DFT results

- PF2O adsorbed on Mo(110): r2SCAN+rVV10//rev-vdW-DF2 (remark: the same calculation in rev-vdW-DF2 missed its lab check) formation energy (against H2O(g), PH3(g), HF(g) and H2(g)) -4.00 eV
- Al(CH2CHCH2) on Al/Co-terminated CoAl(110): optB88-vdW//rev-vdW-DF2 (remark: the same calculation in rev-vdW-DF2 missed its lab check) formation energy (against Al(s), CH4(g) and H2(g)) 1.31 eV